DFT results

## trigonal Mg₂Al₂S₂Se₃ (space group P3̄m1)
PBEsol+D4+SOC results
minimum optical phonon frequency ω_min at the Γ point (imaginary modes negative): 39.53 cm^-1

## orthorhombic MgRhZn (space group Imma)
MACE-MPA-0 (machine-learned potential) results
minimum optical phonon frequency ω_min at the Γ point (imaginary modes negative): 43.93 cm^-1

## trigonal silver phosphate (Ag₃PO₄) (space group P3̄m1), uniaxial [112̄0] strain of +1%, laterally clamped
HSE06 results
minimum optical phonon frequency ω_min at the Γ point (imaginary modes negative): 24.93 cm^-1

## tetragonal Ba₄PBiO (space group I4mm)
r2SCAN results
minimum optical phonon frequency ω_min at the Γ point (imaginary modes negative): 31.63 cm^-1